Calculated properties

At the vdW-DF-cx level, Sn<sub>2</sub>SrSbAs in C2/m, No. 12 shows a ΔE<sub>mix</sub> vs. R-3m SrSn<sub>2</sub>Sb<sub>2</sub> and R-3m SrSn<sub>2</sub>As<sub>2</sub> of 16.08 meV per atom.